{"compound": "CrMn2O6", "space_group": "Cmce", "method": "LDA+U", "magnetic moment [μB/atom]": 0.89}
{"compound": "Al2InP3", "space_group": "Imm2", "system": "(100) surface, film 5.9 angstroms in thickness", "method": "HSE06@PBE", "computed VBM–CBM gap [eV]": 1.27}